Q: What does PBEsol on HSE06 geometries give for As at the N position adjacent to Fe at the Ga position (As$_\text{N}$–Fe$_\text{Ga}$) in wurtzite gallium nitride (charge +1, spin 2, about C3v symmetry, nucleus: Fe with 3 N at 1.91 Å and 1 As at 2.30 Å, part of the defect and with the most spin) (remark: transition-metal guests' couplings missed their lab check; may be spin-contaminated; the orbital term is left out, and may be large)?
A: The A$_{iso}$(⁵⁷Fe) is -8.74 MHz and the anisotropic ⁵⁷Fe hyperfine coupling constant b (A∥ = a + 2b) is -3.47 MHz.